- SrPdSb, (11-20)-oriented slab, around 9 Å in thickness, indices relative to the ordered structure's axes, outermost Sb exchanged for As: DFT-HSE06 theoretical energy gap 0.00 eV
- Sc2Ga3AlN6 (010) surface (Cmmm), 6.4 Å thin film: sX-LDA valence band maximum below the vacuum level 4.30 eV